First-principles data

Within DFT (PBE), HNbSbTe in No. 160 is found to have a magnetic moment per atom of 0.00 μB per atom.